At the LDA level, RbNa2H3 (Immm) (+1.5% uniaxial strain along [001], other dimensions held) (remark: without LO-TO splitting) shows a maximum zone-center phonon frequency (no LO-TO splitting) of 905 cm^-1. According to r²SCAN, Nb2TiSiC4 (P3m1) (+0.8% uniaxial strain along [11-20]) has a mean ε_trans of -0.297 %. At the r²SCAN+SOC level, V₅MoSi₂ (P4̄m2) shows a mean atomic volume of 13.1 Å³ per atom. At the r²SCAN level, NaTlCdS2 (C2/m) shows a theoretical min. direct gap of 1.591 eV. According to rSCAN, ordered AlP₀.₂₅As₀.₇₅ (P4̄m2) has an electron band mass of 0.31 mₑ. At the PET-OMat-S+D3(BJ) (machine-learned potential) level, BaZnAsI (R3̄m) shows a mean atomic volume of 32.2 Å³ per atom. According to r²SCAN, Mg₄PtZnGe₂ (P6̄m2) has a density of states within about 0.2 eV of the Fermi energy of 0.375 states/eV per atom. According to HSE, YTiIrZn (F-43m) (on the lattice of YScIrZn) has a theoretical band gap of 0.00 eV.